First-principles data

r²SCAN+rVV10 with HSE06 band edges predicts that interstitial O in Ge4Se3S (space group P-1) (an ordered alloy) (remark: a lower state may be missing) has a transition level above valence band (0/-2) of 0.94 eV and a transition level below conduction band (0/-2) of 0.52 eV.

r²SCAN+rVV10//rev-vdW-DF2 predicts that an adsorbed OH layer on ZrAl3(110) (D0₂₃ structure, Al-terminated) (1.47 nm² cell) (remark: not checked against measurements; the surface itself rearranges; at best metastable in rev-vdW-DF2; may be far too high, as forms that rebuild the surface were set aside) has a mean formation energy per adsorbate (19.0 per nm², against H2O(g) and H2(g)) of -1.37 eV.